DFT results

Within r2SCAN, W solute at the bcc Mo Σ3 (110) twist boundary (dopant on Mo site, 4.75 dopant atoms/nm²) (remark: the solute's site lies off the boundary plane) is found to have a shortest W–Mo interatomic distance of 2.72 Å, a shortest W–W interatomic distance of 2.73 Å, a Bader charge of the W solute of -0.12 e and an expansion normal to the boundary relative to the clean boundary of 0.01 Å.